At the HSE level, MgCd₇Ga [#42] shows an electronic DOS in a window of about ±0.4 eV centered on the Fermi energy of 0.315 states/eV per atom and an alloy formation enthalpy from the I4/mmm parent compounds MgCd₈ and MgGa₈ of 12.55 meV atom⁻¹.
According to r2SCAN+SOC, Ir3PtGa4 [P4/mmm] has an electronic DOS in a window of about ±0.4 eV centered on the Fermi energy of 0.242 states/eV per atom.
At the LDA level, In₂AlSb₃ [#1] shows an electronic DOS in a window of about ±0.4 eV centered on the Fermi energy of 0.398 states/eV per atom.
At the LDA level, MgIrZn [#74] shows an electronic DOS in a window of about ±0.4 eV centered on the Fermi energy of 0.547 states/eV per atom.